formula & case & method & remark & result \\
\hline
monoclinic HfO$_2$(001) after amination to coverages of 3.8 nm⁻² bridging NH$_2$ and 3.8 nm⁻² bridging OH & HfCl4 adsorbed on a full inhibitor layer of butanethiol (bound by BuSH + NH2* → C4H9S* + NH3; 3.8 per nm²), less one molecule per cell,, 1.06 nm² cell, gas at 10 Pa & transition-state theory on HSE06-D3(BJ)//r2SCAN+rVV10 & not checked against measurements; the slab has a lower form; with estimated vibrations & log₁₀ of the equilibrium fractional surface coverage of the undissociated molecule at 250 °C, reactions excluded 0.0 \\
pristine W(110) & reaction Hf(OtBu)4 → C16H35HfO4* + H* (by C-H scission; Hf(OtBu)4 = tetrakis(tert-butoxo)hafnium) at a full inhibitor layer of butanethiol (bound by BuSH → C4H9S* + ½ H2; 6.1 per nm²), less one molecule per cell,, 1.48 nm² cell & r2SCAN+rVV10 & the reference layer relaxed to a lower form & Bader charge of the reacting W atom at the transition state 0.24 e; Bader charge of the reacting C atom at the transition state -0.18 e; Bader charge of the reacting H atom at the transition state -0.24 e \\
TiN(100) (clean surface) & inhibitor layer of acetone (bound by acetone → C3H5O* + ½ H2), 1.78 nm² cell & rev-vdW-DF2//r2SCAN+rVV10 & r2SCAN+rVV10 missed its lab check on layers' densities and losses & saturation coverage, until sites run out or further molecules gain over 0.5 eV less than the first 3.4 molecules per nm² \\
a-SiO$_2$ (4.1 OH/nm²) & reaction O-H* + Ru(EtCp)2 → O-Ru(EtCp)* + EtCpH (Ru(EtCp)2 = bis(ethylcyclopentadienyl)ruthenium) at a full inhibitor layer of octylphosphonic acid (bound by OctPO3H2 + OH* → PC8H18O3* + H2O; 4.1 per nm²), less one molecule per cell,, 1.45 nm² cell & rev-vdW-DF2//r2SCAN+rVV10 & not checked against measurements; from a constrained structure, not a true saddle; one patch of a glass that a learned potential made; the reference layer relaxed to a lower form; the slab has a lower form & E$_{TS}$ relative to the separated reactants 2.84 eV; activation barrier from the adsorbed state 3.53 eV \\